Within HISS, oxygen interstitial near the heterointerface of an amorphous HfO<sub>2</sub> film on amorphous In<sub>3</sub>GaZn<sub>2</sub>O<sub>8</sub> (1.0 Å into the amorphous HfO2 from interface 1, bonded to 2 Hf + 1 O + 1 Zn at charge +2, bonded to 1 Hf + 1 In + 1 Zn at charge -2) (remark: one site in one model; the glass itself may hold the carrier; includes a wider rearrangement of the stack; the defect moves or rebonds away from this site; not converged with the cell's size; the same calculation in HSE06 missed its lab check) is found to have a transition level above valence band of amorphous In3GaZn2O8 (+2/+1) of 0.59 eV.